DFT results

Within r2SCAN, Ca2Ir2K2O9 (C2) is found to have a volume of 13.2 Å³ per atom.
dirubidium hexafluoromanganate (P63mc) was studied in r2SCAN+U+rVV10 (remark: the magnetic order is undecided), where its largest atomic moment equals 2.50 μB, its magnetisation equals 0.25 T and its lead of parallel spins over the best other order equals 0.0 meV per magnetic atom.
KBiO2 (C2/c) was studied in r2SCAN, where its calculated band gap equals 2.14 eV.
Within HSE06, silver(II) chloride (P2/c) is found to have a net magnetic moment of 0.00 μB per atom.
Within r2SCAN, Mg2O4Tc (Imm2) is found to have a formation energy of -2.42 eV per atom.
Within r2SCAN+U, RbFe2O4 (C2/m) is found to have a density of 4.25 g/cm³, an energy above competing phases of 85 meV/atom and a states at Fermi level of 0.37 per eV per atom.
F3Mn2O (P-1) was studied in r2SCAN+U, where its calculated least direct gap equals 0.96 eV.
Al2BaSiTe6 (P1) was studied in r2SCAN+rVV10, where its density equals 4.88 g/cm³, its energy above competing phases equals 30 meV/atom and its cohesive energy equals 3.69 eV/atom.
Within PBE, AuHf (P4/nmm) is found to have a formation energy of -0.55 eV per atom.
Within r2SCAN+rVV10, matlockite-type samarium oxide chloride is found to have a density of 6.35 g/cm³ and an energy above competing phases of -191 meV/atom.
Within AFQMC on cohesion (with the RPA's size correction), SrZnH4 (P21/m) is found to have a cohesive energy by AFQMC of 2.41 eV per atom and a share of the cohesive energy that comes from correlation of 30 %.
Within r2SCAN, K8Fe3S8 (C2) is found to have a formation energy of -1.17 eV per atom.
Within r2SCAN, Ag3Pd3O8 (R-3m) is found to have a density of 7.15 g/cm³, a cohesive energy of 3.47 eV/atom and a states at Fermi level of 0.311 per eV per atom.
Within r2SCAN, lithium chromium titanium oxide (Imma) is found to have a formation energy of -2.82 eV per atom.
Ag2Sn2Te3 (R-3m) was studied in HSE06, where its calculated least direct gap equals 0.81 eV.
Within r2SCAN+rVV10, InRbTe3 (P21/c) (remark: the crystal is unstable) is found to have an energy given off on taking up O2 of 5.01 eV per molecule.
Within r2SCAN+U, CaCrLi2O4 (I-42m) is found to have a net magnetic moment of 0.00 μB per atom.
Within r2SCAN+D4, AuFHg2S2 (C2) is found to have a volume of 22.1 Å³ per atom.
BiClMgO2 (P21/m) was studied in HSE06, where its calculated band gap equals 4.76 eV.
ruthenium tetraoxide (C2/c) was studied in r2SCAN, where its density equals 3.50 g/cm³, its energy above competing phases equals 55 meV/atom and its cohesive energy equals 4.21 eV/atom. As measured, it has a density of 3.29 g/cm³ (monoclinic, 298 K).
Within r2SCAN+rVV10, Au2I3K (C2/m) is found to have a bulk modulus of 12 GPa.
Rh4Pt4B (I4/mmm) was studied in r2SCAN, where its density equals 15.91 g/cm³, its cohesive energy equals 5.70 eV/atom and its states at Fermi level equals 0.93 per eV per atom.
Within r2SCAN, KLuMn2Te4 (Cm) is found to have a density of 5.44 g/cm³ and a cohesive energy of 3.62 eV/atom.
β-caesium chromium triiodide (Pbcn) was studied in PBE, where its largest atomic moment equals 3.59 μB, its magnetisation equals 0.00 T and its lead of parallel spins over the best other order equals -17 meV per magnetic atom. Experimentally, CsCrI3 (Pbcn) has an ordered moment of 3.16 μB (β, for Cr, 1.2 K, neutron diffraction).